| Compound | Symmetry | Case | Functional | Remark | Relative energy vs. the R3 ordering with 54% heteroatomic pairs [meV per atom] |
|---|---|---|---|---|---|
| InGa2AlO6 | R3 | R3 ordered phase, 23% dissimilar pairs | DFT-LDA | doubtful: it includes the strain energy of another functional's geometry | 3.974 |